Simulation summary

Co4 cluster on Ru(0001) (unreacted adsorbed state) was studied in RPBE (remark: the same calculation in r2SCAN+rVV10 missed its lab check), where its energy of the heaped or upright form less the flat-lying form equals 0.91 eV.
Within PBEsol, a 2-atom iridium nucleus on the clean TiN(100) surface (unreacted adsorbed state) (remark: the same calculation in r2SCAN+rVV10 missed its lab check) is found to have an energy of the heaped or upright form less the flat-lying form of 1.56 eV.
a 6-atom Sn cluster on α-cristobalite SiO2(101) with 4.9 single silanols per nm² (unreacted with the surface) was studied in HSE06+D3(BJ)//r2SCAN+rVV10 (remark: the same calculation in r2SCAN+rVV10 missed its lab check; the flat form isn't level), where its energy of the heaped or upright form less the flat-lying form equals -1.32 eV.
Within r2SCAN+rVV10, a 3-atom W cluster on bare Si(100), with buckled dimers (p(2×2)) (unreacted with the surface) (remark: this method missed its lab check; an atom lies within the surface; may include a change of the surface itself; the flat form isn't level) is found to have an energy of the heaped or upright form less the flat-lying form of -0.03 eV.
a 6-atom Ru cluster on a free monolayer of MoS2, with one top S in 16 missing (unreacted with the surface) was studied in PBEsol (remark: the same calculation in r2SCAN+rVV10 missed its lab check; the flat form isn't level), where its energy of the heaped or upright form less the flat-lying form equals -1.23 eV.
Within PBEsol, Sn3 cluster adsorbed on clean alpha-Al2O3(0001) (unreacted adsorbed state) (remark: the same calculation in r2SCAN+rVV10 missed its lab check) is found to have an energy of the heaped or upright form less the flat-lying form of 1.10 eV.
Within PBEsol, a 2-atom Pt cluster on W(110) (unreacted with the surface) (remark: the same calculation in r2SCAN+rVV10 missed its lab check) is found to have an energy of the heaped or upright form less the flat-lying form of 3.90 eV.
Within r2SCAN+rVV10, an adsorbed Ir4 cluster on otherwise adsorbate-free wurtzite ZnO(10-10) (unreacted adsorbed state) (remark: this method missed its lab check; rests on an intact structure that is metastable against reacting with the surface; the flat form isn't level) is found to have an energy of the heaped or upright form less the flat-lying form of 0.29 eV.
a 6-atom Au cluster on bare TiC(100) (unreacted with the surface) was studied in RPBE (remark: the same calculation in r2SCAN+rVV10 missed its lab check), where its energy of the heaped or upright form less the flat-lying form equals -0.78 eV.
rhenium cluster (n = 2) on a graphene support (unreacted adsorbed state) was studied in PBEsol (remark: the same calculation in r2SCAN+rVV10 missed its lab check), where its energy of the heaped or upright form less the flat-lying form equals -0.57 eV.
Within r2SCAN+rVV10, Cu6 cluster on Ta(110) (unreacted adsorbed state) (remark: this method missed its lab check) is found to have an energy of the heaped or upright form less the flat-lying form of 1.03 eV.
a cluster of 3 Ta atoms on a WSe2 monolayer (unreacted adsorbed state) was studied in r2SCAN+rVV10 (remark: this method missed its lab check), where its energy of the heaped or upright form less the flat-lying form equals 0.82 eV.
Ru_4 on a bare (110)-oriented rutile TiO2 substrate (unreacted adsorbed state) was studied in r2SCAN+rVV10 (remark: this method missed its lab check; depends on the slab's thickness), where its energy of the heaped or upright form less the flat-lying form equals -0.06 eV.
Within PBEsol, silver cluster (n = 4) on a bare WC(0001) substrate with an tungsten-terminated surface (unreacted adsorbed state) (remark: the same calculation in r2SCAN+rVV10 missed its lab check; a larger cell may hold a lower, longer shape) is found to have an energy of the heaped or upright form less the flat-lying form of 0.67 eV.
a 6-atom Al cluster on bare InP(110) (unreacted with the surface) was studied in r2SCAN+rVV10 (remark: this method missed its lab check; may include a change of the surface itself; rests on an intact structure that is metastable against reacting with the surface; the flat form isn't level), where its energy of the heaped or upright form less the flat-lying form equals 0.36 eV.
Within RPBE, Ru4 cluster on Cu(100) (unreacted adsorbed state) (remark: the same calculation in r2SCAN+rVV10 missed its lab check; its magnetic state differs between methods) is found to have an energy of the heaped or upright form less the flat-lying form of 2.11 eV.
a 6-atom ruthenium nucleus on the clean GaN(10-10) surface (unreacted adsorbed state) was studied in HSE06+D3(BJ)//r2SCAN+rVV10 (remark: the same calculation in r2SCAN+rVV10 missed its lab check; a larger cell may hold a lower, longer shape; the program warned about an electronic state; the flat form isn't level), where its energy of the heaped or upright form less the flat-lying form equals 0.56 eV.
Within r2SCAN+rVV10, Ta6 cluster on Ti(0001) (unreacted adsorbed state) (remark: this method missed its lab check; the slab's magnetism may be an artefact) is found to have an energy of the heaped or upright form less the flat-lying form of -0.59 eV.
Within r2SCAN+rVV10, a supported Ir_5 cluster on 1L PtSe2 (1T polytype) (unreacted adsorbed state) (remark: this method missed its lab check; rests on an intact structure that is metastable against reacting with the surface; the program warned about an electronic state) is found to have an energy of the heaped or upright form less the flat-lying form of -1.25 eV.
Within r2SCAN+rVV10, Ru5 cluster on Co(0001) (unreacted adsorbed state) (remark: this method missed its lab check) is found to have an energy of the heaped or upright form less the flat-lying form of 1.07 eV.
Within r2SCAN+rVV10, a 6-atom Pt cluster on Ir(111) (unreacted with the surface) (remark: this method missed its lab check; a larger cell may hold a lower, longer shape) is found to have an energy of the heaped or upright form less the flat-lying form of 1.11 eV.
a 5-atom platinum cluster supported on bare β-Mo2N(001) (unreacted adsorbed state) was studied in PBEsol (remark: the same calculation in r2SCAN+rVV10 missed its lab check), where its energy of the heaped or upright form less the flat-lying form equals 1.27 eV.
Al6 cluster on Pt(111) (unreacted adsorbed state) was studied in RPBE (remark: the same calculation in r2SCAN+rVV10 missed its lab check; rests on an intact structure that is metastable against reacting with the surface), where its energy of the heaped or upright form less the flat-lying form equals 1.39 eV.
a cluster of 6 Rh atoms on a WS2 monolayer (unreacted adsorbed state) was studied in r2SCAN+rVV10 (remark: this method missed its lab check; the flat form isn't level), where its energy of the heaped or upright form less the flat-lying form equals -0.71 eV.
Within r2SCAN+rVV10, Pd4 cluster on Mo(110) (unreacted adsorbed state) (remark: this method missed its lab check) is found to have an energy of the heaped or upright form less the flat-lying form of 2.04 eV.
a 3-atom manganese nucleus on the clean AlN(10-10) surface (unreacted adsorbed state) was studied in r2SCAN+rVV10 (remark: this method missed its lab check; the heaped form may be barely stable, or a saddle; the flat form isn't level), where its energy of the heaped or upright form less the flat-lying form equals 0.17 eV.